Simulation summary

Task: estimate the r²SCAN result for RbNbO3 in P-1.
Answer: bulk modulus 45 GPa

Q: What does r2SCAN+U+rVV10 give for Li$_{3}$CrV$_{2}$O$_{6}$ in C2/m, no. 12?
A: The theoretical band gap is 1.27 eV.

Task: estimate the r²SCAN result for KMgAsO4 in Pc (no spin).
Answer: density 3.00 g/cm³ and cohesive energy 4.52 eV/atom

Q: What does the study of adsorption in HSE06+D4 (starting from r2SCAN's structures) give for a CeHfO$_{4}$(010) slab in C2/c, no. 15?
A: The adsorption energy of H2O by HSE06+D4 is -0.99 eV, the adsorption energy of NH3 by HSE06+D4 is -0.96 eV and the adsorption energy of H2O less that of NH3 by HSE06+D4 is -0.03 eV.

Q: What does derived from HSE06, and from the study of doping limits (r2SCAN, against HSE06's band edges) give for ZnBe$_{2}$Te$_{3}$ in Cc, no. 9?
A: The span between the two doping limits is 2.67 eV.

Task: estimate the the study of a defect in DD-RSH-CAM (with r2SCAN+rVV10's lattice and size correction) result for the hydrogen interstitial in N$_{6}$S$_{5}$ in C2/c, no. 15.
Answer: defect's acceptor level by DD-RSH-CAM, above the valence-band top 3.71 eV, defect's deepest level by DD-RSH-CAM, from the nearer band edge 2.18 eV, interstitial hydrogen's donor level below the conduction-band bottom, by DD-RSH-CAM 2.18 eV and formation energy of interstitial H⁺ at the valence-band top, from H2 gas, by DD-RSH-CAM -2.19 eV

Task: estimate the r²SCAN result for a Cs$_{24}$SrPr$_{7}$O$_{24}$(110) slab in Cm, no. 8.
Answer: surface energy 0.21 J/m²

Q: What does r2SCAN+U+rVV10 give for a MnTi$_{2}$O$_{4}$(110) slab in I4$_{1}$/a, no. 88?
A: The surface energy is 1.45 J/m².

Q: What does r²SCAN give for Tc$_{2}$N in P6$_{3}$/mmc, no. 194?
A: The density is 10.44 g/cm³, the energy above competing phases is -27 meV/atom, the cohesive energy is 5.98 eV/atom and the states at Fermi level is 0.46 per eV per atom.

Task: estimate the HSE06 result for Tl2Se2S in Cmc21.
Answer: theoretical least direct gap 1.17 eV and theoretical band gap with spin-orbit coupling 0.78 eV

Task: estimate the r²SCAN result for Ta$_{11}$Ga$_{4}$ in P2/m, no. 10.
Answer: volume 17.1 Å³ per atom

Task: estimate the r²SCAN result for TlNi3S3 in R-3.
Answer: bulk modulus 55 GPa

Task: estimate the r2SCAN+rVV10 result for Mg$_{2}$Zn$_{3}$Se$_{5}$ in I$\bar{4}$m2, no. 119.
Answer: density 4.45 g/cm³, energy above competing phases 22 meV/atom and cohesive energy 3.27 eV/atom

Task: estimate the r2SCAN+rVV10 result for Co$_{3}$Al$_{2}$B$_{2}$ in Cmmm, no. 65 (spin-paired calculation).
Answer: formation energy -0.32 eV per atom

As measured, CO2 (Pa-3) has a bulk modulus of 6.1 GPa (I).
Task: estimate the r2SCAN+rVV10 result for dry ice (CO$_{2}$).
Answer: bulk modulus 13 GPa

Q: What does r²SCAN give for the hydrogen interstitial in SrNi$_{2}$Pt$_{3}$ in P6/mmm, no. 191?
A: The binding energy of one added H atom is 0.01 eV, the volume that one added H atom takes up is 2.2 Å³ and the change of the cell's net moment with one H atom added is 0.14 μB.

Task: estimate the r²SCAN result for SrLa$_{2}$Cu$_{6}$ in P6/mmm, no. 191.
Answer: surface energy of the lowest termination of the easiest face 0.21 J/m² and work function of the lowest termination of the easiest face 2.79 eV

Q: What does r2SCAN+D4 give for a TaTeS(0001) slab in P$\bar{3}$m1, no. 164?
A: The surface energy is 0.14 J/m².

Q: What does HSE06 give for AgCdAlTe$_{3}$ in Cm, no. 8?
A: The theoretical least direct gap is 1.34 eV and the theoretical band gap with spin-orbit coupling is 1.21 eV.

Task: estimate the r²SCAN result for a BaAu$_{2}$In$_{2}$(013) slab in Pnma, no. 62.
Answer: work function 3.35 eV

Q: What does r²SCAN give for a ZrRhSi$_{2}$(102) slab in Pnma, no. 62?
A: The surface energy is 1.70 J/m².

Task: estimate the r²SCAN result for CaHfN$_{2}$ in R$\bar{3}$m, no. 166.
Answer: formation energy -1.84 eV per atom

Q: What does the study of adsorption in HSE06 (starting from r2SCAN+rVV10's structures) give for the (110) surface of tetragonal TlInTe2 in I4/mcm?
A: The adsorption energy of CO by HSE06 is -0.03 eV.

Q: What does r²SCAN give for LaTaSi in P4/nmm, no. 129?
A: The shear modulus is 41 GPa and the Young's modulus is 104 GPa.